pristine am-InGaZnO₄ surface, N atom (in C6H18N3Si; bonded to 2 C and Si, and to Zn of the surface) of reacted SiH(NMe2)3 (split into C6H18N3Si (on O and Zn) and H (on Ga)), θ = 0.86 nm⁻² by PBEsol ΔSCF on r2SCAN+rVV10 geometries (remark: not checked against measurements; one small patch, and a learned potential made the glass; other products may be lower) → shift in nitrogen 1s binding energy from that of nitrogen bonded to 2 C and Si in tris(dimethylamino)silane vapour 1.41 eV
amorphous Al2O3 with 7.2 OH per nm², O atom (bonded to C, and to Al of the surface) of intact adsorbed benzaldehyde, coverage 0.90 per nm² by PBEsol ΔSCF on r2SCAN+rVV10 geometries (remark: its lab check passed, but had no case like this; one small patch, and a learned potential made the glass; the surface is metastable, as it has a lower form; less sure, as electrons probably drifted into a level that the hole pulls down) → oxygen 1s ionisation energy referred to the adsorbate-free surface's vacuum level after calibration against a single measured line 537.92 eV, O 1s binding energy shift relative to the substrate peak 1.88 eV
GaP in F-43m, Sn on Ga's site at the Ga core of the Lomer edge dislocation, Burgers vector 1/2⟨110⟩, line along ⟨110⟩, glide plane (001), core structure: 5/7 ring, one defect per 15.4 Å of line by HSE06 on r2SCAN geometries (remark: the same calculation in r2SCAN missed its lab check in Si; includes the potential of a charged line, which depends on the cell; the crystal between the cell's cores is strongly sheared) → segregation energy to the dislocation for charge state +1, sign chosen so that positive means attraction 0.96 eV
the gas-phase dissociative ionization e⁻ + GaCl2(OSiMe3) → GaCl(OSiMe3)⁺ (rearranged) + Cl + 2 e⁻ by ωB97M-V//ωB97X-D3(BJ) (remark: not checked against measurements) → thermodynamic energy threshold E_thr at 0 K 10.21 eV
freestanding HfO₂ membrane with (1̄11) faces and 6 cation layers, derived from the monoclinic P21/c polymorph, samarium doping in the innermost layers, 2 Sm in place of Hf plus 1 O vacancy per 44 Å², bare surfaces by PBEsol on r2SCAN+rVV10 geometries (remark: not checked against measurements) → solution energy (taking up bixbyite Sm2O3 and giving off monoclinic HfO2) 0.838 eV per Sm, absolute value of the change in the vacuum potential jump on dopant incorporation 0.57 eV
aqueous [Fe(NH₂OH)₂(H₂O)₄]³⁺ ion, octahedral, sextet, ligand bound by 2 O on N, protonated at amine N ×2; ligand, in any protonation state: hydroxylamine by ωB97M-V/SMD//B3LYP-D4 with no outer waters → HOMO eigenvalue -11.239 eV, energy of the lowest unoccupied molecular orbital (which may be diffuse) -1.767 eV, gas-to-solution transfer energy (continuum solvent model) -1799.4 kJ mol⁻¹, μ (center-of-mass origin) 6.10 D
B at the Σ5 (210)[001] symmetric tilt grain boundary in fcc Rh, interstitial, 3.1 solute atoms per nm² by r2SCAN + Landauer transport (remark: this method missed its lab check on pure metals' clean boundaries; may not be converged) → added area-specific resistance vs. the undoped boundary 0.037 fΩ m², AR 0.346 fΩ m², ⟨R⟩, average electron reflection probability 44.9 %, specific Landauer conductance (per unit area) 1.297 ×10¹⁵ S/m²
amorphous multicomponent oxide with In, Ga and Zn cations in a mole ratio of 1:3:2, O atom (bonded to 1 In, 2 Ga and 1 Zn at 1.84 to 2.41 Å), defect-free, melt-quenched sample 2 by LAK on r2SCAN geometries (remark: such values missed their lab check; a learned potential made the glass) → ¹⁷O quadrupole coupling C_Q (eQV_zz/h) 3.80 MHz
SiBrCl3 adsorbed on Si-terminated ZrSi2(021) (axes c < a < b) by r2SCAN+rVV10//rev-vdW-DF2 (remark: the same calculation in rev-vdW-DF2 missed its lab check) → E_ads (negative if bound) -0.42 eV, reaction energy of formation from gaseous HCl, SiH₄, HBr and H₂ -3.68 eV
wurtzite zinc oxide, N_O-N_O complex, charge -1, spin 1/2, about Cs symmetry, nucleus: Zn with 1 N at 1.94 Å and 3 O at 1.99 to 2.02 Å, 1.94 Å from the atom with the most spin, mean of 2 alike by DD-PBE0 on HSE06 geometries (remark: the isotropic part lacks core polarization) → ⁶⁷Zn isotropic hyperfine interaction A_iso 1.73 MHz, ⁶⁷Zn dipolar hyperfine coupling T (A∥ = a_iso + 2T) 2.87 MHz
cubic tungsten in Im3̄m, diffusion of interstitial nitrogen, path: the lowest for long-range travel by GGA-PBEsol (remark: this method missed its lab check) → lowest principal value of the elastic dipole difference, saddle point minus orientation-averaged ground state (positive = expansive) -1.7 eV, intermediate principal component of the activation elastic dipole, saddle point minus orientation-averaged ground state (positive if it expands the crystal) 5.6 eV, largest principal value of the saddle-point elastic dipole tensor relative to the orientationally averaged ground-state dipole tensor (positive for lattice expansion) 5.6 eV
amorphous HfO2 with 6.7 OH per nm², reaction [C6H5N]H* + HfCp(NMe2)3 → [C6H5N]Hf(C5H5)(NMe2)2* + HNMe2 (HfCp(NMe2)3 = (cyclopentadienyl)tris(dimethylamido)hafnium) at a full inhibitor layer of aniline (bound by aniline + OH* → C6H6N* + H2O; 4.2 per nm²), less one molecule per cell,, 1.19 nm² cell, gas at 10 Pa by transition-state theory on r2SCAN+rVV10 (remark: not checked against measurements; an unconfirmed saddle; one patch of a glass that a learned potential made; the separated products may be too high; with estimated vibrations) → log10 of the net turnover frequency in s⁻¹ at 150 °C, neglecting competing reactions -18.0, log10 of the net turnover frequency in s⁻¹ at 250 °C, neglecting competing reactions -16.0, log10 of the net turnover frequency in s⁻¹ at 350 °C, neglecting competing reactions -14.6
gaseous SiFBr2, name: dibromofluorosilyl radical by binary-encounter-Bethe (BEB) theory on Hartree-Fock orbitals with an ωB97M-V threshold (remark: not checked against measurements) → total EI cross section (10 eV) 0.103 Å², total EI cross section (12 eV) 0.358 Å², total EI cross section (15 eV) 1.83 Å², total EI cross section (20 eV) 4.44 Å², total EI cross section (30 eV) 7.90 Å², total EI cross section (50 eV) 10.5 Å²
gaseous TaO(OH)2, name: dihydroxooxotantalum by binary-encounter-Bethe (BEB) theory on Hartree-Fock orbitals with an ωB97M-V threshold (remark: not checked against measurements; Hartree-Fock's electronic state may differ from DFT's) → total EI cross section (70 eV) 8.73 Å², total EI cross section (100 eV) 8.88 Å², total EI cross section (200 eV) 7.57 Å², total EI cross section (500 eV) 4.72 Å², total EI cross section (1000 eV) 2.93 Å²
polar orthorhombic (Pca21) ZrO2 with Y on 12.5% of the cation sites and F on 6.25% of the anion sites, stress-free, one quasi-random Zr28Y4O60F4 cell, uniform polarization reversal with oxygen crossing the cation planes, through Pbcm by HSE06 on r2SCAN+rVV10 geometries → theoretical bandgap energy (at the transition state) 5.43 eV
cubic titanium carbide in Fm3̄m, vacancy-mediated migration of tungsten, Ti-site species + V_Ti pair, chemical-potential range cut off by elemental precipitation or spontaneous vacancies, stability against other compounds not imposed by PBEsol on r2SCAN geometries (remark: the same calculation in r2SCAN missed its lab check; a lower, disordered structure isn't counted; a lower path may be missing; diffusion in real samples may be far faster) → Q with thermal equilibrium vacancies (Ti-rich limit) 10.40 eV, Q with thermal equilibrium vacancies (C-rich limit) 9.73 eV